DFT results

Task: estimate the PET-MAD-S 1.6+D3(BJ) (machine-learned potential) result for InScO3 (indium scandium oxide) in R32.
Answer: polycrystalline shear modulus in the Voigt-Reuss-Hill approximation 77.47 GPa, modulus of elasticity (Hill average) 203.6 GPa, elastic modulus C11 308.7 GPa, elastic modulus C12 161.0 GPa, elastic modulus C13 119.2 GPa and elastic modulus C33 249.0 GPa